{"compound": "a shorted capacitor of polar (Pca21) Hf0.5Zr0.5O2 (001) between Ti-ended TiN(111) electrodes", "system": "8 cation planes thick, ordered alloy, rock-salt TiN strained to fit the film, abrupt single-domain model, polarization counted from cubic fluorite, polarized from bottom to top, with one O moved from the film's outermost layer into the electrode at the bottom interface, one per 79 Å², neutral cell", "method": "r2SCAN+rVV10", "remark": "not checked against measurements; an electrode reconstructed; the vacancy moved or changed its form; the defect is spread over several sites; an unfinished lab check has two electrodes in the wrong order; the film became distorted at an interface", "reaction energy for oxygen transfer from the film into the electrode [eV]": 0.42}
{"compound": "shorted metal-ferroelectric-metal structure of Pca2_1 Hf0.5Zr0.5O2(001) with Pt(111) as top and bottom electrodes", "system": "8 cation planes thick, ordered alloy, fcc Pt strained to fit the film, abrupt single-domain model, polarization counted from cubic fluorite, polarized from bottom to top, with one O moved from the film's outermost layer into the electrode at the top interface, one per 53 Å², neutral cell", "method": "r2SCAN+rVV10", "remark": "not checked against measurements; the electrode is strained by up to 5.7%; an unfinished lab check has two electrodes in the wrong order", "reaction energy for oxygen transfer from the film into the electrode [eV]": 3.90}
{"compound": "shorted metal-ferroelectric-metal structure of Pca2_1 Hf0.5Zr0.5O2(001) with Rh(110) as top and bottom electrodes", "system": "8 cation planes thick, ordered alloy, fcc Rh strained to fit the film, abrupt single-domain model, polarization counted from cubic fluorite, polarized from bottom to top, with one O moved from the film's outermost layer into the electrode at the top interface, one per 79 Å², neutral cell", "method": "PBEsol with a finer k-mesh on r2SCAN+rVV10 geometries", "remark": "not checked against measurements; an unfinished lab check has two electrodes in the wrong order", "reaction energy for oxygen transfer from the film into the electrode [eV]": 3.52}
{"compound": "shorted MFM stack of RuAl(110)/o-Hf0.5Zr0.5O2(001) (Pca21)/RuAl(110)", "system": "8 cation planes thick, ordered alloy, CsCl-type RuAl strained to fit the film, abrupt single-domain model, polarization counted from cubic fluorite, polarized from bottom to top, with one O moved from the film's outermost layer into the electrode at the bottom interface, one per 79 Å², neutral cell", "method": "PBEsol with a finer k-mesh on r2SCAN+rVV10 geometries", "remark": "not checked against measurements; an unfinished lab check has two electrodes in the wrong order", "reaction energy for oxygen transfer from the film into the electrode [eV]": 2.32}